compound	symmetry	case	method	remark	result
Zr2TiVC4	R3m, no. 160	vanadium-site W (W_{V}), sublattice concentration 1/4	PBEsol	-	substitution energy E_sub 0.30 eV
LaYO3	R-3, no. 148	(0001) facet, d_slab = 10.2 Å	SG4	-	conduction band minimum below the vacuum level 0.79 eV
Cs6Fe2O5	Cm	-	HISS	-	theoretical widest band gap in the vicinity of the Fermi level 3.362 eV; theoretical E_gap (HOMO-LUMO) 3.362 eV; maximum local spin moment 3.390 μB
PbFe2HfO6	Amm2, no. 38	O-site H (HO) (next to 1 Fe and 1 Hf), doped with 16.7% hydrogen	TPSSh	not the ground state	theoretical widest band gap in the vicinity of the Fermi level 1.369 eV; theoretical E_gap (HOMO-LUMO) 1.369 eV; net magnetic moment of the simulation cell (spin only) 9 μB; maximum local spin moment 4.010 μB
InGa2Te2Se	Cm, no. 8	-	M06-SX	-	theoretical band gap 1.70 eV
NbNi2	I4/mmm, no. 139	(001) facet, d_slab = 3.9 Å	r2SCAN	-	theoretical band gap 0.00 eV
Ta11Ru	Immm, no. 71	-	SevenNet-0 (machine-learned potential)	-	ΔEf -0.08 eV per atom
TiCoAl	I4mm, no. 107	-	TM	-	density of states within about 0.4 eV of the Fermi energy 0.943 states/eV per atom
Zn4O3S	I-42m, no. 121	(100) facet, d_slab = 11.9 Å	vdW-DF2	doubtful: it includes the strain energy of another functional's geometry	surface energy 1.52 J m-2
Sn2GeSi	P63mc	neutral Ge-on-Si antisite, 32-atom cell	r2SCAN	-	average outward relaxation of the first-neighbor shell around the defect 0.044 Å; maximum change in position of a host atom 0.045 Å
SnSiS2Te2	P21, no. 4	-	LDA	-	mean atomic volume 28.7 Å³/atom
PdAuSnBi	P3m1, no. 156	(11-20) facet, d_slab = 4.3 Å	BLYP	doubtful: it includes the strain energy of another functional's geometry	surface energy 0.39 J m-2